Calculated properties

Mn<sub>2</sub>CoH<sub>7</sub> in R-3m by r2SCAN -> density 3.48 g/cc, energy relative to competing phases 8 meV/atom, cohesive energy E<sub>c</sub> 2.82 eV/atom
LuScN<sub>2</sub> in R-3m by HSE06 -> calculated min. direct gap 1.73 eV
MnPS<sub>4</sub> in I-4 by r2SCAN -> volume 22.9 Å^3/atom
GaCrO<sub>3</sub> in C2/m by r2SCAN+U -> formation enthalpy -2.28 eV/atom
Na2IrTl in Fm-3m by r2SCAN -> density 9.16 g/cc, energy relative to competing phases 549 meV/atom, cohesive energy E<sub>c</sub> 2.40 eV/atom, density of states at the Fermi level 0.24 per eV per atom
TlNi<sub>2</sub>Se<sub>3</sub> in P-6m2 by r2SCAN -> maximum local moment m<sub>max</sub> 0.95 μ_B, magnetisation μ<sub>0M</sub> 0.00 T, unsigned degree of spin polarisation at E<sub>F</sub> 0.0 %, energy change from FM to the most stable non-FM ordering -100 meV per magnetic atom
BaAg<sub>2</sub>GeS<sub>4</sub> in I-42m by PBEsol, fully quasi-harmonic -> fully quasi-harmonic average linear thermal expansivity at 300 K using the PBEsol functional 12.4 ppm/°C
Hf<sub>2</sub>TeO<sub>6</sub> in C2/c by r2SCAN+rVV10 -> total magnetic moment per atom 0.00 μB/atom
CrZrF<sub>6</sub> in I4/mmm by r2SCAN -> volume 17.4 Å^3/atom
K<sub>4</sub>Mn<sub>3</sub>F<sub>11</sub> in Pm by r2SCAN+U -> formation enthalpy -2.97 eV/atom
LuTaO<sub>4</sub> in I4<sub>1</sub>/a by r2SCANh -> calculated min. direct gap 5.94 eV, density 9.85 g/cc, energy relative to competing phases 15 meV/atom [measured: LuTaO4 (phase not stated): density = 9.75 g/cm³]
SrMn6O12F in P1 by r2SCAN -> volume 13.9 Å^3/atom
CaNiGe2 in Cmcm by r2SCAN -> density 5.56 g/cc, energy relative to competing phases -11 meV/atom, cohesive energy E<sub>c</sub> 4.19 eV/atom, density of states at the Fermi level 0.42 per eV per atom
2H-BaCoO3 in P63/mmc, u: 11.0, double counting: following, kelvin: 600 by PBEsol+DMFT at 600 K with U = 11 eV, paramagnetic -> DMFT bandgap E<sub>g</sub> in the PM phase 0.0 eV, largest screened local moment along one axis from paramagnetic DMFT 1.0 μ_B, largest DMFT instantaneous local moment m<sub>inst</sub> along the spin quantisation axis 1.59 μ_B
Pb<sub>2</sub>PtO<sub>6</sub> in Pnnm, nonmagnetic calculation by r2SCAN -> calculated min. direct gap 1.02 eV
Rb<sub>2</sub>Te in R-3 by r2SCAN+rVV10 -> formation enthalpy -1.07 eV/atom